* (0 1 0) Al<sub>4</sub>RhIr surface (space group C2/m, no. 12), 5.4 Å thick layer: r²SCAN+SOC (remark: doubtful) DOS near E<sub>F</sub> (about ±0.2 eV) 0.589 states/eV per atom
* (0001) In<sub>3</sub>Ir<sub>2</sub> surface (space group P-3m1, no. 164), 22.0 Å thick layer: DFT-LDA DOS near E<sub>F</sub> (about ±0.2 eV) 0.558 states/eV per atom
* (0 1 0) Sn<sub>4</sub>NiPd surface (space group P2<sub>1</sub>/c, no. 14), 10.4 Å thick layer: BEEF-vdW DOS near E<sub>F</sub> (about ±0.2 eV) 0.388 states/eV per atom
* (1 0 0) In<sub>6</sub>Co<sub>4</sub>Ca surface (space group I-42m, no. 121), 9.9 Å thick layer: hybrid DFT (HSE06) DOS near E<sub>F</sub> (about ±0.2 eV) 0.297 states/eV per atom, spin polarization near the Fermi level 23.34 %, maximum atom-resolved spin moment 1.944 Bohr magnetons